Simulation summary

crystal  system  functional  remark  result
isolated slab with 6 metal-atom layers built from bulk P21/c HfO<sub>2</sub> in the (-111) orientation  adsorbate 2 H<sub>2</sub>O on each face, 2 Gd on Hf site(s) and 1 O vacancy per 44 Å² surface cell, dopants in the outermost cation layer  r2SCAN+rVV10  not checked against measurements  dopant solution energy (bixbyite Gd<sub>2</sub>O<sub>3</sub> consumed, monoclinic HfO<sub>2</sub> formed) -0.215 eV per Gd
a free-standing (111) film of 6 cation layers cut from cubic (fluorite, Fm-3m) CeO2  1×2 cell, bare, doped with 2 Gd for Ce and 1 O vacancy per 102 Å² cell, dopants in the second cation layer  r2SCAN+rVV10  not checked against measurements  solution energy (taking up bixbyite Gd2O3 and giving off fluorite CeO2) 0.140 eV per Gd; change in E<sub>vac</sub>(dopant side) − E<sub>vac</sub>(far side) due to doping -0.43 eV